Within RPBE ΔSCF on r2SCAN+rVV10 geometries, a surface Rh atom (bonded to 9 Rh, and to Cl of the adsorbate; 0.1 Å above the adsorbate-free surface's top heavy atom; one of 2 alike) beside intact adsorbed SiMeCl3 on bare Rh(111) (coverage 1.01 per nm²) (remark: its lab check passed, but had no case like this; at best metastable, as a reacted form is lower) is found to have a binding energy of the Rh 3d5/2 photoemission line (zero at the Fermi level, calibrated using one measured line) of 306.82 eV and a XPS chemical shift of Rh 3d5/2 from the substrate component of -0.40 eV.